{"formula": "BeHg2Zn2Se5", "sg": "No. 160", "xc": "DFT-r2SCAN", "hole conductivity effective mass (directional harmonic mean) [mₑ]": 0.190, "GH [GPa]": 21.18, "VRH Young's modulus [GPa]": 56.71, "elastic constant C11 [GPa]": 81.56, "elastic constant C12 [GPa]": 43.08}
{"formula": "BeTe", "sg": "No. 164", "xc": "DFT (LDA)", "hole conductivity effective mass (directional harmonic mean) [mₑ]": 0.343}
{"formula": "BaZrO3", "sg": "No. 11", "case": "constrained to the BaTiO3 lattice", "xc": "DFT-r2SCAN", "hole conductivity effective mass (directional harmonic mean) [mₑ]": 1.763}
{"formula": "CsInTlBi", "sg": "No. 160", "case": "constrained to the CsLiTlBi lattice", "xc": "DFT-PBEsol", "remark": "doubtful: the gap is so narrow that the bands may be inverted", "hole conductivity effective mass (directional harmonic mean) [mₑ]": 0.107}
{"formula": "C5H7N11O6", "sg": "P-1", "case": "at 2 GPa", "xc": "r2SCAN+D3(BJ)", "remark": "doubtful", "hole conductivity effective mass (directional harmonic mean) [mₑ]": 9.009}
{"formula": "InAl2BN4", "sg": "No. 8", "xc": "DFT-r2SCAN", "hole conductivity effective mass (directional harmonic mean) [mₑ]": 0.803}
{"formula": "Cs3AsO4", "sg": "No. 44", "xc": "DFT-PBEsol", "remark": "doubtful", "hole conductivity effective mass (directional harmonic mean) [mₑ]": 4.140}
{"formula": "C4H5N3O2", "sg": "No. 1", "xc": "rVV10", "hole conductivity effective mass (directional harmonic mean) [mₑ]": 1.536}
{"formula": "Ga2Si2O7", "sg": "C2/m", "xc": "PBEsol+D3(BJ)", "hole conductivity effective mass (directional harmonic mean) [mₑ]": 1.509}
{"formula": "Bi2Si3O9", "sg": "No. 176", "case": "at 8 GPa", "xc": "TPSS", "hole conductivity effective mass (directional harmonic mean) [mₑ]": 1.314}
{"formula": "Na2CdBr4", "sg": "No. 65", "case": "-0.75% uniaxial strain parallel to [001]", "xc": "DFT-HSE06", "remark": "doubtful", "hole conductivity effective mass (directional harmonic mean) [mₑ]": 1.742}
{"formula": "C22H2F10O2Se3", "sg": "P-1", "xc": "PBEsol+D3(BJ)", "hole conductivity effective mass (directional harmonic mean) [mₑ]": 7.906}